Computed values

CdInAsS in R3m by r2SCAN+rVV10 → net magnetic moment 0.0 μB per atom
Pr₂InTe in Cmcm by r2SCAN+rVV10 (remark: 4f moments left out) → net magnetic moment 0.0 μB per atom